Calculated properties

When an O atom (neighbours Ga at 1.82 Å (which has 4 O), Zn at 1.89 Å (3 O), In at 2.23 Å (6 O); 2.67 Å from the defect) at an O vacancy (charge 0; the missing O was bonded to 1 Ga and 2 Zn; nearest metals Zn at 1.5 Å, Ga at 1.7 Å, Zn at 1.9 Å, Zn at 3.2 Å and Zn at 3.5 Å) in a-InGaZnO4 obtained at a quenching rate of 3 K ps⁻¹ (1 eV broadening, energy scale calibrated to ZnO's measured peak) is calculated with LAK with a full core hole on r2SCAN geometries (remark: such values missed their lab check; a learned potential made the glass), the leading-edge position of the O K-edge XAS at σ_abs = 0.25 Mb is 531.73 eV, the centroid energy of the O K-edge absorption spectrum between 528 and 548 eV is 538.63 eV, the location of the 1st of 4 maxima in the O K-edge absorption cross-section is 534.0 eV, the position of the 2nd of 4 oxygen K-edge absorption peaks is 538.0 eV, the O K-edge photoabsorption peak location (no. 3 of 4) is 541.3 eV and the position of the 4th of 4 absorption peaks at the O K edge is 546.9 eV.
We ran r2SCAN with a full core hole on an O atom (neighbours Ga at 1.83 Å (which has 4 O), Ga at 1.92 Å (5 O), Ga at 1.99 Å (3 O); 3.23 Å from the defect) at an O vacancy (charge 0; the missing O was bonded to 3 Ga; nearest metals Ga at 1.6 Å, Ga at 1.6 Å, Ga at 3.0 Å, Ga at 3.1 Å and Ga at 3.8 Å) in amorphous Ga2O3 (1 eV broadening, energy scale calibrated to ZnO's measured peak) (remark: such values missed their lab check; a learned potential made the glass) and found that its leading-edge position of the O K-edge XAS at σ_abs = 0.25 Mb is 532.76 eV, its centroid energy of the O K-edge absorption spectrum between 528 and 548 eV is 538.42 eV, its location of the 1st of 3 maxima in the O K-edge absorption cross-section is 534.6 eV, its position of the 2nd of 3 oxygen K-edge absorption peaks is 536.5 eV and its O K-edge photoabsorption peak location (no. 3 of 3) is 542.5 eV.
When an O atom (neighbours Ga at 1.97 Å (which has 4 O), In at 2.19 Å (5 O), In at 2.24 Å (6 O), In at 2.34 Å (6 O)) in non-crystalline In–Ga–Zn oxide with [In]:[Ga]:[Zn] = 2:1:1 (defect-free, quenched sample 2, 1 eV broadening, energy scale calibrated to ZnO's measured peak) is calculated with r2SCAN with half a core hole (remark: such values missed their lab check; a learned potential made the glass), the leading-edge position of the O K-edge XAS at σ_abs = 0.25 Mb is 531.47 eV, the centroid energy of the O K-edge absorption spectrum between 528 and 548 eV is 538.43 eV, the location of the 1st of 3 maxima in the O K-edge absorption cross-section is 533.7 eV, the position of the 2nd of 3 oxygen K-edge absorption peaks is 537.9 eV and the O K-edge photoabsorption peak location (no. 3 of 3) is 544.5 eV.
When an O atom (neighbours Zn at 2.11 Å (which has 4 O), In at 2.12 Å (5 O), Zn at 2.20 Å (5 O), In at 2.32 Å (5 O); 2.54 Å from the defect) at an O vacancy (charge +2; the missing O was bonded to 3 In; nearest metals In at 2.3 Å, In at 2.6 Å, In at 2.6 Å, Zn at 2.9 Å and In at 2.9 Å) in amorphous In-Ga-Zn oxide (In:Ga:Zn = 5:1:3) (1 eV broadening, energy scale calibrated to ZnO's measured peak) is calculated with LAK with a full core hole on r2SCAN geometries (remark: such values missed their lab check; a learned potential made the glass), the leading-edge position of the O K-edge XAS at σ_abs = 0.25 Mb is 530.96 eV, the centroid energy of the O K-edge absorption spectrum between 528 and 548 eV is 538.00 eV, the location of the 1st of 4 maxima in the O K-edge absorption cross-section is 533.3 eV, the position of the 2nd of 4 oxygen K-edge absorption peaks is 537.2 eV, the O K-edge photoabsorption peak location (no. 3 of 4) is 539.6 eV and the position of the 4th of 4 absorption peaks at the O K edge is 544.4 eV.
When an O atom (neighbours Zn at 1.94 Å (which has 4 O), Zn at 1.97 Å (4 O), Zn at 1.99 Å (4 O), In at 2.25 Å (6 O)) in amorphous In-Ga-Zn oxide (In:Ga:Zn = 1:1:2) (defect-free, quenched sample 3, 1 eV broadening, energy scale calibrated to ZnO's measured peak) is calculated with LAK with a full core hole on r2SCAN geometries (remark: such values missed their lab check; a learned potential made the glass), the leading-edge position of the O K-edge XAS at σ_abs = 0.25 Mb is 532.05 eV, the centroid energy of the O K-edge absorption spectrum between 528 and 548 eV is 538.61 eV, the location of the 1st of 3 maxima in the O K-edge absorption cross-section is 534.9 eV, the position of the 2nd of 3 oxygen K-edge absorption peaks is 537.1 eV and the O K-edge photoabsorption peak location (no. 3 of 3) is 545.7 eV.
When an O atom (of a hydroxyl; neighbours Zn at 1.93 Å (which has 4 O), Zn at 2.07 Å (4 O), In at 2.43 Å (5 O); H at 0.979 Å; 0.98 Å from the defect) at interstitial H (charge +1; as a hydroxyl; nearest metals Zn at 2.4 Å, Zn at 2.5 Å, In at 2.8 Å, Ga at 3.0 Å and In at 3.1 Å) in amorphous In-Ga-Zn oxide (In:Ga:Zn = 2:1:2) (1 eV broadening, energy scale calibrated to ZnO's measured peak) is calculated with r2SCAN with a full core hole (remark: such values missed their lab check; a learned potential made the glass), the leading-edge position of the O K-edge XAS at σ_abs = 0.25 Mb is 533.55 eV, the centroid energy of the O K-edge absorption spectrum between 528 and 548 eV is 539.15 eV, the location of the 1st of 3 maxima in the O K-edge absorption cross-section is 536.8 eV, the position of the 2nd of 3 oxygen K-edge absorption peaks is 538.0 eV and the O K-edge photoabsorption peak location (no. 3 of 3) is 543.8 eV.
When a random O atom in non-crystalline In–Ga–Zn oxide with [In]:[Ga]:[Zn] = 1:3:2 (defect-free) is calculated with r2SCAN with a full core hole (remark: such values missed their lab check; a learned potential made the glass), the O K-edge absorption onset averaged over the 3 sites bonded to 2 In and 1 Ga (0.25 Mb threshold, 1 eV broadening, calibrated to the measured ZnO peak) is 531.45 eV, the average K-edge X-ray absorption threshold of the 3 oxygen sites bound to 1 In, 1 Ga and 1 Zn, taken where the cross section reaches 0.25 Mb with 1 eV broadening and calibration against the measured peak of ZnO is 531.96 eV, the normalized first moment of the O K-edge absorption spectrum over 528–548 eV (1 eV broadening, calibrated to the measured ZnO peak, 32-site average) is 538.66 eV, the normalized first moment of the O K-edge XAS over 528–548 eV (1 eV broadening, energy axis aligned to the experimental ZnO peak, lowest of 32 sites) is 538.20 eV, the spectral centre of mass of the O K-edge absorption (528 to 548 eV, 1 eV smearing, calibrated using the measured peak of ZnO, maximum among 32 sites) is 539.36 eV and the 1σ spread of the O K-edge absorption centroid over 32 sites is 0.27 eV.
We ran LAK with a full core hole on r2SCAN geometries on an O atom (neighbours Ga at 1.81 Å (which has 4 O), Zn at 1.95 Å (4 O), In at 2.28 Å (4 O); 3.19 Å from the defect) at an O vacancy (charge 0; the missing O was bonded to 1 In and 2 Ga; nearest metals Ga at 1.4 Å, In at 1.7 Å, Ga at 2.9 Å, Zn at 3.3 Å and Ga at 3.4 Å) in non-crystalline In–Ga–Zn oxide with [In]:[Ga]:[Zn] = 1:2:1 (1 eV broadening, energy scale calibrated to ZnO's measured peak) (remark: such values missed their lab check; a learned potential made the glass) and found that its leading-edge position of the O K-edge XAS at σ_abs = 0.25 Mb is 531.34 eV, its centroid energy of the O K-edge absorption spectrum between 528 and 548 eV is 538.31 eV, its location of the 1st of 2 maxima in the O K-edge absorption cross-section is 537.0 eV and its position of the 2nd of 2 oxygen K-edge absorption peaks is 545.6 eV.
When an O atom (neighbours Zn at 1.86 Å (which has 4 O), Zn at 1.94 Å (4 O), In at 2.06 Å (4 O)) in non-crystalline In–Ga–Zn oxide with [In]:[Ga]:[Zn] = 4:2:3 (defect-free, quenched sample 3, 1 eV broadening, energy scale calibrated to ZnO's measured peak) is calculated with r2SCAN with a full core hole (remark: such values missed their lab check; a learned potential made the glass), the leading-edge position of the O K-edge XAS at σ_abs = 0.25 Mb is 531.52 eV, the centroid energy of the O K-edge absorption spectrum between 528 and 548 eV is 538.49 eV, the location of the 1st of 3 maxima in the O K-edge absorption cross-section is 534.4 eV, the position of the 2nd of 3 oxygen K-edge absorption peaks is 536.5 eV and the O K-edge photoabsorption peak location (no. 3 of 3) is 545.0 eV.
When an O atom (neighbours Zn at 1.92 Å (which has 4 O), Zn at 1.93 Å (4 O), Zn at 1.96 Å (4 O), Zn at 2.02 Å (5 O)) in amorphous In-Zn oxide (In:Zn = 1:3) (defect-free, quenched sample 1, 1 eV broadening, energy scale calibrated to ZnO's measured peak) is calculated with r2SCAN with half a core hole (remark: such values missed their lab check; a learned potential made the glass), the leading-edge position of the O K-edge XAS at σ_abs = 0.25 Mb is 532.22 eV, the centroid energy of the O K-edge absorption spectrum between 528 and 548 eV is 539.22 eV, the location of the 1st of 4 maxima in the O K-edge absorption cross-section is 534.2 eV, the position of the 2nd of 4 oxygen K-edge absorption peaks is 536.4 eV, the O K-edge photoabsorption peak location (no. 3 of 4) is 538.3 eV and the position of the 4th of 4 absorption peaks at the O K edge is 541.1 eV.
When an O atom (neighbours Ga at 1.91 Å (which has 4 O), Zn at 2.04 Å (4 O), In at 2.14 Å (5 O), In at 2.21 Å (6 O); 3.8 Å from the defect) at an O vacancy (charge +2; the missing O was bonded to 2 In, 1 Ga and 1 Zn; nearest metals Ga at 2.3 Å, In at 2.3 Å, In at 2.5 Å, Zn at 2.7 Å and In at 3.6 Å) in non-crystalline In–Ga–Zn oxide with [In]:[Ga]:[Zn] = 4:1:1 (1 eV broadening, energy scale calibrated to ZnO's measured peak) is calculated with r2SCAN with half a core hole (remark: such values missed their lab check; a learned potential made the glass; includes a lasting rearrangement of the glass), the leading-edge position of the O K-edge XAS at σ_abs = 0.25 Mb is 532.22 eV, the centroid energy of the O K-edge absorption spectrum between 528 and 548 eV is 539.00 eV, the location of the 1st of 4 maxima in the O K-edge absorption cross-section is 533.9 eV, the position of the 2nd of 4 oxygen K-edge absorption peaks is 535.5 eV, the O K-edge photoabsorption peak location (no. 3 of 4) is 540.3 eV and the position of the 4th of 4 absorption peaks at the O K edge is 545.1 eV.
We ran r2SCAN with a full core hole on an O atom (neighbours In at 2.06 Å (which has 5 O), In at 2.08 Å (6 O), In at 2.10 Å (6 O)) in non-crystalline In–Ga–Zn oxide with [In]:[Ga]:[Zn] = 3:1:2 (defect-free, quenched sample 4, rearranged to a lower form, 1 eV broadening, energy scale calibrated to ZnO's measured peak) (remark: such values missed their lab check; a learned potential made the glass) and found that its leading-edge position of the O K-edge XAS at σ_abs = 0.25 Mb is 531.09 eV, its centroid energy of the O K-edge absorption spectrum between 528 and 548 eV is 538.35 eV, its location of the 1st of 2 maxima in the O K-edge absorption cross-section is 533.3 eV and its position of the 2nd of 2 oxygen K-edge absorption peaks is 537.3 eV.
We ran r2SCAN with a full core hole on an O atom (neighbours Zn at 1.98 Å (which has 4 O), Zn at 2.01 Å (3 O), Zn at 2.03 Å (4 O), In at 2.09 Å (4 O)) in non-crystalline In–Ga–Zn oxide with [In]:[Ga]:[Zn] = 1:3:6 (defect-free, quenched sample 1, 1 eV broadening, energy scale calibrated to ZnO's measured peak) (remark: such values missed their lab check; a learned potential made the glass) and found that its leading-edge position of the O K-edge XAS at σ_abs = 0.25 Mb is 532.28 eV, its centroid energy of the O K-edge absorption spectrum between 528 and 548 eV is 538.13 eV, its location of the 1st of 4 maxima in the O K-edge absorption cross-section is 533.8 eV, its position of the 2nd of 4 oxygen K-edge absorption peaks is 536.6 eV, its O K-edge photoabsorption peak location (no. 3 of 4) is 542.5 eV and its position of the 4th of 4 absorption peaks at the O K edge is 544.9 eV.
We ran r2SCAN with a full core hole on an O atom (neighbours Ga at 1.94 Å (which has 6 O), In at 2.06 Å (6 O), In at 2.12 Å (6 O)) in amorphous In-Ga oxide (In:Ga = 3:1) (defect-free, quenched sample 4, 1 eV broadening, energy scale calibrated to ZnO's measured peak) (remark: such values missed their lab check; a learned potential made the glass) and found that its leading-edge position of the O K-edge XAS at σ_abs = 0.25 Mb is 531.49 eV, its centroid energy of the O K-edge absorption spectrum between 528 and 548 eV is 538.56 eV, its location of the 1st of 5 maxima in the O K-edge absorption cross-section is 533.5 eV, its position of the 2nd of 5 oxygen K-edge absorption peaks is 535.4 eV, its O K-edge photoabsorption peak location (no. 3 of 5) is 537.7 eV and its position of the 4th of 5 absorption peaks at the O K edge is 540.3 eV.
When an O atom (neighbours Zn at 1.97 Å (which has 4 O), Zn at 1.97 Å (4 O), In at 2.08 Å (5 O), Zn at 2.19 Å (5 O)) in amorphous In-Ga-Zn oxide (In:Ga:Zn = 5:1:6) (defect-free, quenched sample 2, 1 eV broadening, energy scale calibrated to ZnO's measured peak) is calculated with r2SCAN with half a core hole (remark: such values missed their lab check; a learned potential made the glass), the leading-edge position of the O K-edge XAS at σ_abs = 0.25 Mb is 531.40 eV, the centroid energy of the O K-edge absorption spectrum between 528 and 548 eV is 538.76 eV, the location of the 1st of 5 maxima in the O K-edge absorption cross-section is 533.0 eV, the position of the 2nd of 5 oxygen K-edge absorption peaks is 534.8 eV, the O K-edge photoabsorption peak location (no. 3 of 5) is 538.3 eV and the position of the 4th of 5 absorption peaks at the O K edge is 541.7 eV.
We ran r2SCAN with a full core hole on an O atom (neighbours Ga at 1.86 Å (which has 4 O), In at 2.12 Å (5 O), In at 2.37 Å (6 O); 2.2 Å from the defect) at an O vacancy (charge +2; the missing O was bonded to 2 In and 1 Ga; nearest metals Ga at 1.9 Å, In at 2.2 Å, In at 2.2 Å, In at 3.4 Å and In at 3.8 Å) in non-crystalline In–Ga–Zn oxide with [In]:[Ga]:[Zn] = 3:1:1 (1 eV broadening, energy scale calibrated to ZnO's measured peak) (remark: such values missed their lab check; a learned potential made the glass; includes a lasting rearrangement of the glass) and found that its leading-edge position of the O K-edge XAS at σ_abs = 0.25 Mb is 531.34 eV, its centroid energy of the O K-edge absorption spectrum between 528 and 548 eV is 538.32 eV, its location of the 1st of 3 maxima in the O K-edge absorption cross-section is 533.3 eV, its position of the 2nd of 3 oxygen K-edge absorption peaks is 542.6 eV and its O K-edge photoabsorption peak location (no. 3 of 3) is 546.3 eV.